Computed values

- Na$_3$Ba$_3$As$_2$Bi [P$\bar{6}$2m, No. 189], under 4.5 GPa: BEEF-vdW average volume per atom 29.2 Å³/atom
- ZnCd$_5$STe$_5$ [P3m1, No. 156]: HSE06 (remark: doubtful: it includes the strain energy of another functional's geometry) formation energy from the elements -0.60 eV atom⁻¹
- FePt$_6$Au intermetallic [I4/mmm, No. 139]: MACE-MPA-0 (machine-learned potential) average volume per atom 15.6 Å³/atom
- MgIn$_2$SnN$_4$ (magnesium indium tin nitride) [I$\bar{4}$2m, No. 121], with the lattice vectors of MgIn$_2$GeN$_4$: PET-OMat-S (machine-learned potential) Hill shear modulus 55.80 GPa, modulus of elasticity (Hill average) 150.8 GPa, elastic tensor component C$_{11}$ 216.0 GPa, elastic tensor component C$_{12}$ 145.5 GPa, elastic tensor component C$_{13}$ 150.6 GPa, elastic tensor component C$_{33}$ 194.8 GPa